{"compound": "LuNaP2S6", "space_group": "P-1", "method": "r2SCAN", "Pugh's ratio B/G": 1.81, "longitudinal speed of sound [km/s]": 3.74, "sound velocity v_T (shear mode) [km/s]": 2.11, "average elastic wave velocity v_m [km/s]": 2.35, "Debye temp. [K]": 248, "minimal lattice thermal conductivity (k_min) [W/mK]": 0.56}
{"compound": "In3K3O8Pd", "space_group": "R-3m", "method": "r2SCAN", "NN Pd–O separation [angstrom]": 2.05, "NN In–O separation [angstrom]": 2.18, "NN K–O separation [angstrom]": 2.71}
{"compound": "Bi3O5", "space_group": "P-1", "method": "r2SCAN", "hole effective mass m_h* at 19° from the b* axis [m0]": 1.6, "valence-band hole effective mass at an angle of 12° to c [m0]": 2.0, "hole effective mass at 17° from the a axis [m0]": 7.1}
{"compound": "La2Pd9Sc", "space_group": "P4/mmm", "method": "r2SCAN", "stiffness coefficient c11 [GPa]": 185, "stiffness coefficient c12 [GPa]": 98.2, "stiffness coefficient c13 [GPa]": 103, "stiffness coefficient c33 [GPa]": 184, "stiffness coefficient c44 [GPa]": 55.0, "stiffness coefficient c66 [GPa]": 55.9}
{"compound": "FePPdSr", "space_group": "P4/nmm", "method": "r2SCAN", "mean atomic volume [A^3/atom]": 19.7}
{"compound": "O25P6Sr10", "space_group": "P3", "method": "r2SCAN", "r2SCAN gap without SOC [eV]": 3.25}
{"compound": "K2P2PdS6", "space_group": "Pnma", "method": "r2SCAN+rVV10", "electron DOS mass m_de [m0]": 3.8, "effective density of states for electrons at T = 300 K [cm⁻³]": 1.9e+20, "ΔE to next CB [eV]": 0.00, "effective mass of holes [m0]": 1.3, "density-of-states mass m_d* for holes [m0]": 1.6, "effective density of states in the valence band at 300 K [cm⁻³]": 5.2e+19}
{"compound": "AuGe3Te4Y8", "space_group": "R-3m", "method": "r2SCAN+rVV10", "germanium electric field gradient (V_zz) [×10²¹ V/m²]": 2.21, "asymmetry parameter of the electric field gradient at Ge": 0.90, "unsigned quadrupole coupling constant (QCC) of Ge [MHz]": 10.5, "highest nuclear quadrupole resonance frequency of germanium [MHz]": 1.63}